[r2SCAN+D4] ZnAsO2Cl [#99]: formation energy = -1.25 eV/atom
[r2SCAN] Mn3Fe6Ga3Ge2 [#25]: formation energy = -0.12 eV/atom
[r2SCAN+D4] TiNF [#166]: formation energy = -2.38 eV/atom
[r2SCAN+rVV10] Y5H7Se4 [#160]: formation energy = -1.43 eV/atom
[r2SCAN] EuHBr [P4/nmm]: formation energy = -1.56 eV/atom
[r2SCAN] Sr2HfO4 [Pbca]: formation energy = -3.45 eV/atom
[r2SCAN] TaCo2Ni [#12]: formation energy = -0.19 eV/atom
[r2SCAN] KBICl3 [P21]: formation energy = -1.30 eV/atom
[r2SCAN+rVV10] Zn2GeS4 [#82]: formation energy = -0.72 eV/atom
[r2SCAN] Na3Si5B3O16 [#173]: formation energy = -2.77 eV/atom
[r2SCAN+rVV10] K2CaF4 [Fd-3m]: formation energy = -3.39 eV/atom
[LDA] V2Mo5S13 [R3]: formation energy = -1.03 eV/atom
[PBE] Ba5Ag4Ge4 [#71]: formation energy = -0.46 eV/atom
[r2SCAN] ScNbO4 [#14], no spin: formation energy = -3.32 eV/atom
[PBE] SrCo2Ge2 [#139]: formation energy = -0.42 eV/atom
[r2SCAN+rVV10] BeCN2 [Pnma]: formation energy = -0.60 eV/atom
[r2SCAN+rVV10] Ba2Pt [Fm-3m]: formation energy = -0.66 eV/atom
[r2SCAN] Nd4Ni2PbSb3 [#35]: formation energy = -0.99 eV/atom
[r2SCAN+rVV10] Ruddlesden-Popper Ba2SnO4 [I4/mmm]: formation energy = -2.70 eV/atom
[r2SCAN] TcO2 [#136]: formation energy = -1.67 eV/atom [experiment: TcO2 (P21/c): formation enthalpy -103.7 kcal/mol (298 K)]
[r2SCAN] Li2WO4 [#227]: formation energy = -2.40 eV/atom [experiment: Li2WO4 (trigonal, R-3): formation enthalpy -1604 kJ/mol, or -2.375 eV/atom]
[r2SCAN] Ba3HfTi2O9 [#8]: formation energy = -3.48 eV/atom
[r2SCAN] Ti4Ge2N3 [#164]: formation energy = -1.36 eV/atom
[r2SCAN+D4] Si(SO4)2 [#167]: formation energy = -1.71 eV/atom
[r2SCAN] TiZn [#123]: formation energy = -0.26 eV/atom
[r2SCAN+rVV10] Pa3Bi [#139]: formation energy = -0.08 eV/atom
[r2SCAN+rVV10] Ta7Mo2In [#63]: formation energy = -0.05 eV/atom
[r2SCAN] NpCdSn2 [#123]: formation energy = -0.35 eV/atom
[r2SCAN+rVV10] LiHg2InTe4 [I-42m]: formation energy = -0.45 eV/atom
[r2SCAN+rVV10] La2IrGe2 [#12]: formation energy = -0.90 eV/atom
[r2SCAN+rVV10] SnNOF5 [#9]: formation energy = -1.91 eV/atom
[r2SCAN] Ti4Sn3C2 [P-6m2]: formation energy = -0.67 eV/atom